Calculated properties

Q: What does r²SCAN on r²SCAN+rVV10 geometries give for reacted AlHMe2 (split into C2H6Al (on Si and Ti) and H (on Si and Ti)) on bare C54-TiSi2(001) (coverage 0.64 per nm²) (remark: the thin slab distorts; the surface is metastable, as it has a lower form; other products may be lower)?
A: The work function with the adsorbate is 3.59 eV.

Task: estimate the PBEsol result for Mn solute at the fcc Ir Σ3 (111)[1-10] STGB (coherent twin) (substitutional solute on the Ir site, 3.12 atoms nm⁻²).
Answer: magnetic moment of the Mn solute 2.60 μB

Task: estimate the HISS + transition-state theory with a kT/h prefactor result for a Ge dangling bond with mixed back-bonding (two Si, one Ge) near SiO2-covered relaxed Si0.5Ge0.5(001) (0.9 Å into the Si0.5Ge0.5 from interface 1, total charge 0, reaction: Ge-H + H2O → Ge-OH + H2) (remark: one path at one site in one model; not checked against measurements).
Answer: log10 of the zero-point-corrected forward rate per second (at 125 °C) -15.2, log10 of the zero-point-corrected forward rate per second (at 400 °C) -3.5, log10 of the zero-point-corrected reverse rate per second (at 125 °C) 1.2 and log10 of the zero-point-corrected reverse rate per second (at 400 °C) 6.2

Task: estimate the optB88-vdW//rev-vdW-DF2 result for the dissociation of adsorbed CH3CH2OH into adsorbed CH3CH2O and H on Rh(111) at an EtCp precoverage of 1.9 nm⁻² (simulation cell of 1.57 nm² in the surface plane) (remark: not checked against measurements).
Answer: reaction energy (each species adsorbed separately) -0.12 eV

Q: What does r²SCAN+rVV10 give for a loss peak (mostly the O-H stretch of weakly hydrogen-bonded OH bonded to Si; the lower in wavenumber of 2 such) in the infrared difference spectrum (after less before, reacting groups only, field normal to the surface, 20 cm-1 line width) of the step O-H* + SiPh(OMe)3 → O-SiPh(OMe)2* + MeOH on Q³ α-cristobalite SiO2(101) surface (4.9 SiOH nm⁻²) (lateral cell size 1.6 nm²) (remark: such values missed their lab check in r2SCAN+rVV10; the product may have lower forms)?
A: The harmonic wavenumber is 3697 cm-1.

Task: estimate the harmonic transition-state theory on rev-vdW-DF2 result for the dissociation of adsorbed Si2H6 into adsorbed SiH3SiH2 and H on Cl-precovered Mo(321) (7.2 Cl atoms per nm²) (simulation cell of 1.11 nm² in the surface plane) (remark: this method missed its lab check on clean surfaces' barriers; the layer rearranges into a higher form than its reference, and a lower one may exist; an adsorbed state may be short-lived; it may split as it lands).
Answer: log10 of the forward rate constant in s⁻¹ (200 °C) 11.9, log10 of the forward rate constant in s⁻¹ (300 °C) 12.1 and log10 of the forward rate constant in s⁻¹ (400 °C) 12.3

Q: What does HSE06 give for Zr on Hf's site next to interstitial O in monoclinic HfO2 in P21/c (charge -1, spin 1/2, about C1 symmetry, nucleus: Hf with 8 O at 2.06 to 2.31 Å, 2.1 Å from the atom with the most spin) (remark: this charge is never the stable one)?
A: The net spin on the atom (in its Voronoi cell) is -0.015 electrons, the net s spin on the atom (in its PAW sphere) is -0.001 electrons, the net p spin on the atom (in its PAW sphere) is -0.001 electrons and the net d spin on the atom (in its PAW sphere) is -0.016 electrons.

Task: estimate the binary-encounter-Bethe (BEB) theory on G0W0 levels//ωB97X-D3(BJ) result for gaseous LaCl3(py) (name: trichloro(pyridine)lanthanum) (remark: not checked against measurements).
Answer: peak total electron-impact ionization cross section 28.7 Å² and electron energy at the peak of the ionization cross section 70 eV

Q: What does r²SCAN+rVV10 give for an F atom (in F3Si; bonded to Si; one of 3 alike) of reacted SiF4 (split into F3Si (on O) and F (on In)) on clean bixbyite In2O3(111) surface (adsorbed at a surface density of 0.56 × 10¹⁴ per cm²) (remark: other products may be lower)?
A: The bond length F-Si is 1.57 Å and the height above the adsorbate-free surface's top heavy atom is 2.2 Å.

Q: What does harmonic transition-state theory on optB88-vdW//rev-vdW-DF2 give for MoO2Cl2(a) → MoO2Cl(a) + Cl(a) on Si-terminated t-MoSi2(112) predosed to a coverage of 7.3 H atoms/nm² (simulation cell of 1.24 nm² in the surface plane) (remark: the same calculation in rev-vdW-DF2 missed its lab check on clean surfaces' barriers; the surface itself rearranges; the layer rearranges into a higher form than its reference, and a lower one may exist; may be too fast, as any rise to the separated fragments isn't counted)?
A: The log10 of the reaction probability per collision from the gas (300 °C, if the layer doesn't block it) is 0.0.

Q: What does r²SCAN+rVV10//rev-vdW-DF2 give for the reaction AlH3(N(CH3)3)* → AlH3* + N(CH3)3* on Al/Co-terminated CoAl(110) precovered with 6.6 Cl per nm² (simulation cell of 0.91 nm² in the surface plane) (remark: the same calculation in rev-vdW-DF2 missed its lab check on clean surfaces' barriers; the clean surface was searched harder than the layer; no saddle was found on the path; the slab's lower magnetic state isn't used)?
A: The energy of the proposed path's top less that on the clean surface, both relative to the gas is 1.06 eV.

Q: What does DD-PBE0 on HSE06 geometries give for Nb on the Si site (NbSi) in β-Si3N4 (charge 0, spin 1/2, about Cs symmetry, nucleus: Si with 4 N at 1.69 to 1.77 Å, 2.97 Å from the atom with the most spin) (remark: the isotropic part lacks core polarization)?
A: The isotropic ²⁹Si hyperfine coupling a is -42.8 MHz and the axial ²⁹Si hyperfine coupling b (A∥ = a + 2b) is -1.51 MHz.

Task: estimate the r²SCAN + one-dimensional multiphonon theory with HSE06 coupling result for C on O's site in HfZrO4 in Pc (on the O site with 2 Hf + 2 Zr neighbours at a mean 2.19 Å, net spin 0 μB at charge +2 and 1 μB at charge +1, in a metastable form at charge +2) (remark: one charge is never the lowest (negative U); the host also self-traps holes; such values missed their lab check badly, and real capture can be far faster).
Answer: direct multiphonon capture cross-section at 300 K (hole capture at charge +1) 1.7e-18 cm²

Task: estimate the HSE06 on r²SCAN geometries result for an O atom (bonded to 4 Zn; 2.61 Å from the defect) at an O vacancy with one H 2.3 Å away (charge -1; as H on metal; the missing O was bonded to 1 In and 4 Zn; the metals nearest to the vacant site are Zn at 1.5 Å, Zn at 1.7 Å, Zn at 2.0 Å, Zn at 2.4 Å and In at 2.4 Å) in amorphous In-Zn-O with In:Zn = 1:5 (remark: such values missed their lab check; a learned potential made the glass; it may ionize in a larger cell; metals trap two of the electrons, and in HSE06 such forms are almost never as stable as charge +1).
Answer: quadrupole coupling C_Q of ¹⁷O -2.96 MHz

Task: estimate the r²SCAN+rVV10 result for a top Ga atom (originally bonded to 3 N and 2 Cl) carrying 2 NMe2 (the surface has 2 Cl fewer) on GaN(0001) with three Cl for every four top Ga atoms (lateral cell area of 1.05 nm²) (remark: a state may be metastable; the polar slab has an unscreened field).
Answer: Bader charge of the Ga atom 1.67 e, total Bader charge of the ligands -0.96 e, outward displacement of the Ga atom 2.76 Å, length of the Ga atom's shortest bond to the surface 2.26 Å and number of the Ga atom's remaining bonds to the surface 1

Task: estimate the r2SCAN result for a free-standing 1.08 nm thick (0001) film of Os in P6_3/mmc (5-atomic-layer slab, ordered H adsorption on the top side at a coverage of 7.7 × 10¹⁴ atoms/cm², conduction along [11-20] at 300 K) (remark: not checked against measurements).
Answer: ballistic conductance per width 19.3 G₀/nm, ballistic conductance per cross-sectional area 1.39 ×10¹⁵ S/m², ratio to the bulk's ballistic conductance per area 1.18, ratio to the bulk's conductivity (at the same constant relaxation time) 0.841 and ratio to the clean film's ballistic conductance (along the same crystal direction) 0.881